DFT results

1. L12 Ni3Fe, +2.4% biaxial strain parallel to (001), zero out-of-plane strain: PBEsol density of states within about 0.2 eV of the Fermi energy 0.760 states/eV per atom, mean Fermi velocity ⟨vF⟩ 2.932 10⁵ m/s, spin polarization ratio near the Fermi energy -58.23 %, largest atomic spin magnetic moment 2.934 μB, E(ε) − E(0) 17.74 meV atom⁻¹, half-trace of the in-plane stress tensor (compression negative) 10.39 GPa [lab value: unstrained Fe0.25Ni0.75 (Pm-3m): ordered moment = 3.1 μB (single crystal, for Fe, 300 K, atomically ordered, neutron scattering)]
2. Hf4ZnC2S (P-6m2, no. 187): HISS calculated energy band gap 0.00 eV
3. TiPdPtAu (I-4m2, no. 119): LDA (remark: doubtful: it includes the strain energy of another functional's geometry) formation enthalpy -0.66 eV per atom
4. ZrTi4VN6 (R3, no. 146): PBEsol density of states within about 0.4 eV of the Fermi energy 0.434 states/eV per atom, GH 154.8 GPa, polycrystalline Young's modulus (Hill) 394.9 GPa, elastic tensor component C11 555.0 GPa, elastic tensor component C12 173.5 GPa, elastic tensor component C13 136.4 GPa
5. HfCoZn (Cmcm, no. 63), under uniaxial strain of -0.75% in the [100] direction: r2SCAN longest Zn–neighbour distance in the first coordination sphere 2.519 angstrom, ⟨ε⊥⟩ 0.278 %
6. Y2ScNiCu2Al3 (Amm2, no. 38): PBEsol ρ(300 K) 38.3 μΩ-cm
7. CaZnHf2O6 (Imm2, no. 44): PBEsol (remark: without LO-TO splitting) ω_max(Γ) 792 cm^-1
8. Cd3ZnSTe3 (R3m, no. 160), -3% (11-20) biaxial strain: TM calculated energy band gap 0.47 eV
9. Pd3AgCu2 (P4/mmm, no. 123): PBEsol formation enthalpy -0.07 eV per atom
10. WCl3 (tungsten trichloride) (R-3c, no. 167): r2SCAN (remark: doubtful: a missing or small moment may come from starting with too little spin, or none) mass density 5.712 g cm⁻³, avg. NN distance rNN 2.391 angstrom, a-axis lattice constant 6.018 angstrom, c 16.14 angstrom, W-site bond length averaged over the 6 nearest neighbours 2.391 angstrom
11. Mg2STe (R3m, no. 160): evGW0@r²SCAN calculated energy band gap 3.19 eV
12. Sc3SiC (Pm-3m): PBEsol dimensionless electron–phonon coupling λel-ph 0.219, conduction-electron mean free path at 300 K 7.113 nm
13. BaNi2P2 (I4/mmm): HSE06 density of states within about 0.2 eV of the Fermi energy 0.455 states/eV per atom
14. cubic perovskite potassium tantalum oxide, Pm-3m starting model: RS-DDH calculated energy band gap 3.90 eV [lab value: band gap = 3.5 eV (n-type)]
15. Hf3AuAl3Si2 (P-62m, no. 189): HSE06 calculated energy band gap 0.00 eV
16. ZrPd (P4/nmm): PBEsol lowest optical phonon frequency at Γ (imaginary shown as negative) 110.5 cm^-1